MgCdZn2O4 (Pm, #6) / GGA-PBE / hole mass (harmonic mean over directions): 0.525 m_e / shear modulus (Hill average): 34.16 GPa / Young's modulus (Hill average): 93.15 GPa / highest zone-centre vibration of the computed cell: 525.5 cm⁻¹ / energy of mixing from MgZnO2 and CdZnO2 in the Pmc21 structure: 19.42 meV/atom
Hf3ZrSSe7 (Cm), sheet, 1 layer / PBE+D3(BJ) / hole mass (harmonic mean over directions): 0.181 m_e
In3Al3Sb2P2As2 (Cm, #8) / GGA-PBEsol / hole mass (harmonic mean over directions): 0.174 m_e / energy of mixing from In3Al3P4As2 and In3Al3Sb4As2 in the Cm structure: 5.042 meV/atom
tetragonal BiOI (P4/nmm), sheet, 1 layer / rev-vdW-DF2 / hole mass (harmonic mean over directions): 0.488 m_e